Calculated properties

rhombohedral ordered BaTe$_{0.5}$Se$_{0.5}$ (R-3m, #166) | r²SCAN with spin–orbit coupling | S (undoped, τ ∝ 1/DOS, 900 K): -481 μV/K
monoclinic Cl$_6$NaRe (C2/m, #12) | r²SCAN+rVV10 (remark: has imaginary modes) | most negative vibrational frequency of the lattice: -35 cm^-1
trigonal Cd$_2$Sb$_2$Sr (P-3m1, #164), p-type carriers | HSE06 with spin–orbit coupling | (PF/τ)_max (300 K): 4.6 ×10¹⁰ W/(m K² s) | (PF/τ)_max (600 K): 12 ×10¹⁰ W/(m K² s) | (PF/τ)_max (900 K): 22 ×10¹⁰ W/(m K² s)
Na3InCl6 (P-31c), holes | r²SCAN with spin–orbit coupling (remark: The holes are so heavy that they may hop rather than move in bands, which the calculation assumes) | Seebeck coefficient α for a doping density of 1e+18/cm³ at 900 K: 900 μV/K | Seebeck coefficient α for a doping density of 1e+19/cm³ at 900 K: 702 μV/K | Seebeck coefficient α for a doping density of 1e+20/cm³ at 900 K: 504 μV/K | Seebeck coefficient α for a doping density of 1e+21/cm³ at 900 K: 306 μV/K
YbBi2O4Cl (P4/mmm) | r2SCAN | closest Bi–O contact distance: 2.22 Å | closest Yb–O contact distance: 2.35 Å | closest Bi–Cl contact distance: 3.37 Å
Hg2CdS3 (Cc), holes | HSE06 with spin–orbit coupling | Seebeck coefficient α for a doping density of 1e+18/cm³ at 300 K: 576 μV/K | Seebeck coefficient α for a doping density of 1e+19/cm³ at 300 K: 378 μV/K | Seebeck coefficient α for a doping density of 1e+20/cm³ at 300 K: 188 μV/K | Seebeck coefficient α for a doping density of 1e+21/cm³ at 300 K: 56 μV/K
YWB4 (Pbam) | r2SCAN | percent expansion of the a axis for 1% volume expansion: 0.33 | Δb/b (%) per 1% ΔV/V: 0.32 | percentage change in lattice constant c for a volume change of 1%: 0.35
monoclinic BaO$_8$TiV$_2$ (C2/m, #12) | r2SCAN | high-frequency relative permittivity: 4.15 | lattice contribution to the static dielectric constant: 16.2 | index of refraction: 2.04 | birefringence: 0.164 | normal-incidence reflectance below the band gap: 0.117 | electronic contribution to the polarizability: 22.5 Å³ per formula unit